Simulation summary

According to DFT (r2SCAN), Zr₄Te₃Se (space group I4mm) has a density of states within about 0.4 eV of the Fermi level of 0.571 states/eV per atom, a highest zone-centre vibration of the computed cell of 214.6 cm⁻¹ and an energy of mixing from ZrSe and ZrTe in the P4/nmm structure of 13.74 meV/atom.
At the WC level, Co₄Pt (space group I4/m) shows a density of states within about 0.4 eV of the Fermi level of 1.180 states/eV per atom, a spin polarisation near the Fermi level of -59.14 % and a largest spin moment on one atom of 1.739 μB.